Calculated properties

At the r2SCAN with a full core hole level, an O atom (of a hydroxyl; neighbours Ga at 1.91 Å (which has 4 O), Zn at 2.01 Å (4 O), In at 2.41 Å (6 O); H at 0.996 Å; 1.0 Å from the defect) at interstitial H (charge +1; as a hydroxyl; nearest metals Zn at 2.4 Å, Ga at 2.5 Å, Ga at 2.5 Å, In at 2.6 Å and In at 3.0 Å) in low-density non-crystalline InGaZnO₄ (mass density 5.53 g/cm³) (smeared by 1 eV, energy axis anchored to the peak position measured for ZnO) (remark: not checked against measurements; a learned potential made the glass) shows a peak cross-section of the O K-edge absorption (1st of 3 peaks) of 0.82 Mb, a peak cross-section of the O K-edge absorption (2nd of 3 peaks) of 1.61 Mb and a peak cross-section of the O K-edge absorption (3rd of 3 peaks) of 0.96 Mb.